Formula & Symmetry & Method & Calculated bandgap difference (lowest direct − fundamental, DD-RSH-CAM) [eV] \\
\hline
Li3MoO4 & P-1, no. 2 & DD-RSH-CAM with spin-orbit coupling & 0.12 \\
BaLaCuTe3 & Cmcm & DD-RSH-CAM with spin-orbit coupling & 0.36 \\
MgAl2SiN4 & I-42m, no. 121 & DD-RSH-CAM & 0.21 \\
In2AlP3 & Imm2 & DD-RSH-CAM with spin-orbit coupling & 0.00 \\